First-principles data

## monoclinic ZrO₂, Mg_Zr–N_O center, charge +2, spin 1/2, on the O site with 3 Zr at a mean 2.09 Å, about C1 symmetry, nucleus: Zr with 6 O at 2.00 to 2.30 Å and 1 N at 2.63 Å, 2.63 Å from the atom with the most spin
DD-PBE0 on HSE06 geometries results
remark: the isotropic part is numerically unsure by about 3 MHz; the isotropic part lacks core polarization
isotropic component of the ⁹¹Zr hyperfine tensor: 12.0 MHz